Calculated properties

Compound  Symmetry  Theory  Result
SrCu9Si4  I4/mcm  r²SCAN  elastic constant C$_{11}$ 227 GPa; elastic constant C$_{12}$ 107 GPa; elastic constant C$_{13}$ 72.9 GPa; elastic constant C$_{33}$ 262 GPa; elastic constant C$_{44}$ 77.0 GPa; elastic constant C$_{66}$ 83.7 GPa
monoclinic Ga$_2$Ni$_4$Y$_2$Ba  C2/m  r²SCAN  elastic constant C$_{11}$ 108 GPa; elastic constant C$_{12}$ 55.8 GPa; elastic constant C$_{13}$ 58.0 GPa; elastic constant C$_{22}$ 153 GPa; elastic constant C$_{23}$ 70.7 GPa; elastic constant C$_{33}$ 131 GPa